DFT results

crystal & space group & system & experiment & method & result \\
\hline
spinel Y2CdS4 & Fd-3m, cubic & biaxially strained by +3% in the (001) plane & - & PBEsol & frequency of the lowest Γ-point optical mode (negative values denote imaginary frequencies) 50.85 cm-1 \\
w-aluminum nitride & - & +1.6% strain along [0001], no Poisson relaxation & - & LDA & frequency of the lowest Γ-point optical mode (negative values denote imaginary frequencies) 235.9 cm-1 \\
MgIn3 & Pm-3m, cubic & - & - & MACE-MPA-0 (machine-learned potential) & frequency of the lowest Γ-point optical mode (negative values denote imaginary frequencies) 62.93 cm-1 \\
GaBPSb & Pmm2, orthorhombic & - & - & LDA & frequency of the lowest Γ-point optical mode (negative values denote imaginary frequencies) 101.6 cm-1 \\
In2GaSbN4 & Cm, monoclinic & - & - & PET-OMat-S (machine-learned potential) & frequency of the lowest Γ-point optical mode (negative values denote imaginary frequencies) 49.28 cm-1 \\
hcp copper & P6_3/mmc, hexagonal & - & - & EAM (force field) & frequency of the lowest Γ-point optical mode (negative values denote imaginary frequencies) 107.3 cm-1 \\
cadmium indium selenide & Fd-3m, cubic & using the CdIn2S4 cell parameters & - & PBE & frequency of the lowest Γ-point optical mode (negative values denote imaginary frequencies) 11.12 cm-1; birefringence (ne − no) 0.000 \\
hexagonal close-packed lithium metal & - & biaxially strained by +1.2% in the (11-20) plane & - & MEAM (force field) & frequency of the lowest Γ-point optical mode (negative values denote imaginary frequencies) 118.4 cm-1 \\
CaAl2ZrO6 & P4/mmm & - & - & MACE-MPA-0 (machine-learned potential) & frequency of the lowest Γ-point optical mode (negative values denote imaginary frequencies) -204.6 cm-1 \\
NaZn2Ge2 & I4/mmm & +1% uniaxial strain along [001] & - & PBEsol & frequency of the lowest Γ-point optical mode (negative values denote imaginary frequencies) 53.39 cm-1 \\
BaHfS2 & R3m, rhombohedral & - & - & MACE-MPA-0 (machine-learned potential) & frequency of the lowest Γ-point optical mode (negative values denote imaginary frequencies) 40.43 cm-1 \\
magnesium iodide & R-3m, rhombohedral & biaxially strained by -0.8% in the (0001) plane & - & SevenNet-l3i5+D3(BJ) (machine-learned potential) & frequency of the lowest Γ-point optical mode (negative values denote imaginary frequencies) 58.40 cm-1 \\
trigonal tellurium & - & biaxially strained by +2% in the (0001) plane & - & PBE+D4 & frequency of the lowest Γ-point optical mode (negative values denote imaginary frequencies) 82.47 cm-1 \\
InSbSe3 & R3m & +0.75% biaxial strain in the (0001) plane & - & MACE-MPA-0+D3(BJ) (machine-learned potential) & frequency of the lowest Γ-point optical mode (negative values denote imaginary frequencies) 41.46 cm-1 \\
rutile-type ruthenium(IV) oxide & - & +1% strain along [001], no Poisson relaxation & - & PBEsol & frequency of the lowest Γ-point optical mode (negative values denote imaginary frequencies) 187.2 cm-1 \\
zinc-blende silicon carbide & - & (111) biaxial strain, ε∥ = +2%, ε⊥ = 0 & unstrained SiC (3C, F-43m): electronic permittivity = 6.38 (298 K); unstrained SiC (hexagonal (synthetic moissanite), P63mc): size of the birefringence = 0.043 (single crystal, at 589 nm); unstrained SiC (β (zincblende), F-43m): refractive index = 2.64 & PBEsol & frequency of the lowest Γ-point optical mode (negative values denote imaginary frequencies) 743.5 cm-1; average ε∞ 7.193; orientationally averaged refractive index in the long-wavelength limit 2.682; birefringence (ne − no) -0.032 \\